Calculated properties

Q: What does r2SCAN ΔSCF on r2SCAN+rVV10 geometries give for a surface Ta atom (bonded to 10 Ta, and to F of the adsorbate; 0.1 Å above the adsorbate-free surface's top heavy atom; one of 5 alike) beside reacted NF3 (split into N (on Ta) and 3 × F (on Ta)) on clean Ta(110) (adsorption density 0.81 nm⁻²) (remark: its lab check passed, but had no case like this; other products may be lower)?
A: The core-level Ta 4f7/2 binding energy (from the Fermi level, calibrated to one measured line) is 22.26 eV, the core-level Ta 4f7/2 binding-energy shift (relative to the substrate's own line) is 0.69 eV, the initial-state part of the Ta 4f7/2 shift (relative to the substrate's own line) is 0.80 eV and the final-state (screening) part of the Ta 4f7/2 shift (relative to the substrate's own line) is -0.11 eV.

Q: What does PBEsol ΔSCF on r2SCAN+rVV10 geometries give for a surface Ta atom (bonded to 3 N, and to Cl and Mo of the adsorbate; level with the adsorbate-free surface's top heavy atom) beside reacted MoCl5 (split into Cl2Mo (on Ta) and 3 × Cl (on Ta)) on bare θ-TaN(0001), ending in Ta (adsorption density 1.12 nm⁻²) (remark: its lab check passed, but had no case like this; the surface is metastable, as it has a lower form; its calibration, in a metal, may not carry over; other products may be lower)?
A: The core-level Ta 4f7/2 binding energy (from the Fermi level, calibrated to one measured line) is 22.52 eV.